{"compound": "ScWN3", "space_group": "P21/m", "method": "r²SCAN", "elastic constant (C44) [GPa]": 101, "elastic constant (C55) [GPa]": 46.6, "elastic constant (C66) [GPa]": 55.4, "elastic constant (C15) [GPa]": -15.2, "elastic constant (C25) [GPa]": 19.4, "elastic constant (C35) [GPa]": 3.4}
{"compound": "Ca4SbNTe", "space_group": "Cmcm", "method": "r2SCAN+rVV10", "hole mass (along c) [m_e]": 0.31, "hole mass (along a) [m_e]": 0.53, "hole mass (along b) [m_e]": 0.61}
{"compound": "ScTaRu2", "space_group": "Fm-3m", "method": "r²SCAN", "elastic constant (C11) [GPa]": 424, "elastic constant (C12) [GPa]": 118, "elastic constant (C44) [GPa]": 89.9}
{"compound": "Rb3PuO4", "space_group": "P2/c", "method": "r²SCAN", "electron density of states mass [m_e]": 23, "effective density of conduction states at 300 K [per cm³]": 2.7e+21, "distance to the next conduction band of its spin [eV]": 0.05, "hole mass [m_e]": 12, "hole density of states mass [m_e]": 7.3, "effective density of valence states at 300 K [per cm³]": 4.9e+20}
{"compound": "Rb2PdWS4", "space_group": "Fddd", "method": "r2SCAN+rVV10", "nearest neighbours (W–S) [Å]": 2.24, "nearest neighbours (Pd–S) [Å]": 2.42, "nearest neighbours (Rb–S) [Å]": 3.33}
{"compound": "BaGaBi", "space_group": "P3m1", "method": "r2SCAN+rVV10", "volume [Å³/atom]": 33.4}
{"compound": "Rb2Pu2HfS6", "space_group": "C2/m", "method": "r2SCAN+rVV10", "field gradient Vzz (Rb) [×10²¹ V/m²]": -5.54, "field gradient's asymmetry (Rb)": 0.16, "quadrupole coupling size (Rb) [MHz]": 17.9, "highest NQR line (Rb) [MHz]": 8.98, "field gradient Vzz (Hf) [×10²¹ V/m²]": -2.34, "field gradient's asymmetry (Hf)": 0.12}
{"compound": "TiPdIn", "space_group": "Cmcm", "method": "r²SCAN", "bulk modulus [GPa]": 125}
{"compound": "Sr3LaBi3", "space_group": "P213", "method": "HSE", "calculated least direct gap [eV]": 1.11, "calculated band gap with spin-orbit coupling [eV]": 0.53, "calculated least direct gap with spin-orbit coupling [eV]": 0.55}
{"compound": "MnScGaS4", "space_group": "Pnma", "method": "r²SCAN", "distance to the next valence band of its spin [eV]": 0.00}
{"compound": "TlHgScBr6", "space_group": "P312", "method": "HSE", "calculated band gap [eV]": 2.68}
{"compound": "HfTiB3", "space_group": "Cmcm", "method": "r²SCAN", "reflectance (450 nm) [%]": 49, "reflectance (550 nm) [%]": 47, "reflectance (633 nm) [%]": 47, "reflectance (650 nm) [%]": 47}
{"compound": "Ba2LaMnSe5", "space_group": "Cmc21", "method": "r2SCAN+rVV10", "bulk over shear modulus": 2.37, "longitudinal sound speed [km/s]": 3.43, "transverse sound speed [km/s]": 1.78, "mean sound speed [km/s]": 1.99, "Debye temperature [K]": 191, "minimum lattice thermal conductivity [W/(m K)]": 0.40}
{"compound": "Fe2Co", "space_group": "Cmcm", "method": "r²SCAN", "remark": "metallic, and in good metals electrons carry most of the heat", "bulk over shear modulus": 1.81, "longitudinal sound speed [km/s]": 6.40, "transverse sound speed [km/s]": 3.61, "mean sound speed [km/s]": 4.01, "Debye temperature [K]": 530, "minimum lattice thermal conductivity [W/(m K)]": 1.5}
{"compound": "ZnInPS", "space_group": "R3m", "method": "GW (G0W0@r2SCAN)", "calculated band gap [eV]": 1.85}
{"compound": "C8H10Cl2O2Ru", "space_group": "P-1", "method": "HSE", "calculated band gap [eV]": 3.59}
{"compound": "TiPt3Zn2", "space_group": "P4/mmm", "method": "r²SCAN", "shear modulus [GPa]": 79.5, "Young's modulus [GPa]": 210, "Poisson ratio": 0.32, "density [g/cm³]": 14.5, "hydrostatic bulk modulus [GPa]": 199, "universal anisotropy index": 0.49}
{"compound": "Ti2Ir3Zn2", "space_group": "C2/m", "method": "r²SCAN", "elastic constant (C11) [GPa]": 304, "elastic constant (C12) [GPa]": 143, "elastic constant (C13) [GPa]": 104, "elastic constant (C22) [GPa]": 352, "elastic constant (C23) [GPa]": 91.6, "elastic constant (C33) [GPa]": 265}
{"compound": "Ta5Nb2Mn", "space_group": "Pbam", "method": "r²SCAN", "net moment [μB/atom]": 0.00}
{"compound": "Rb2CuRhBr6", "space_group": "P-3m1", "method": "r2SCAN+rVV10", "energy above hull [meV/atom]": 19, "cohesive energy [eV/atom]": 3.15, "density [g/cm³]": 4.82}
{"compound": "La2Ti2SiO9", "space_group": "C2/m", "method": "r2SCAN shifted to the HSE06 gap", "refractive index at long wavelengths": 2.06, "electronic permittivity": 4.23, "refractive index at 589 nm": 2.11, "birefringence at long wavelengths": 0.098, "birefringence at 589 nm": 0.109, "Abbe number": 29}
{"compound": "AlZr6N4", "space_group": "Cmcm", "method": "r²SCAN", "mean Bader charge (Al) [e]": -1.49, "mean Bader charge (Zr) [e]": 1.54, "mean Bader charge (N) [e]": -1.94}
{"compound": "Cr2CoRu", "space_group": "Immm", "method": "r²SCAN", "volume [Å³/atom]": 12.8}
{"compound": "ZrTiAu2Ge4", "space_group": "P4mm", "method": "r²SCAN", "width of hyperbolic range [eV]": 0.00, "mean interband ε2 from 800 to 2500 nm": 49}